monoclinic Sn₂Ge₂SeTe₃ (Pm, no. 6)
functional: DFT (LDA)
calculated smallest direct gap: 0.459 eV

rhombohedral Mn₂SSe (R3̄m, no. 166)
functional: PET-OMat-S (machine-learned potential)
lowest optical phonon at the zone centre (negative if imaginary): 111.4 cm⁻¹

monoclinic Ba₄FeNiO₈ (Pc, no. 7), +0.75% biaxial strain in the (001) plane
functional: DFT-PBE
longest distance from Fe to its first shell of neighbours: 1.803 Å
strain normal to the (001) plane: -0.969 %

monoclinic GeSi₉C₂ (Cm, no. 8)
functional: PET-OMAD-S (machine-learned potential)
volume: 16 Å³/atom